Q: What does r2SCAN+rVV10 give for a Pca2_1 HfO2 (101) slab in vacuum (8 cation layers) (spontaneous polarization along c, positive termination gains 1 Cl⁻ and negative termination gains 1 H⁺, both per 36 Å²) (remark: not checked against measurements)?
A: The surface stress along the cell's 5.01 Å edge (positive if tensile) is 0.29 N/m, the surface stress perpendicular to the cell's 5.01 Å edge (positive if tensile) is 3.51 N/m and the magnitude of the shear surface stress along the cell's 5.01 Å edge is 1.11 N/m.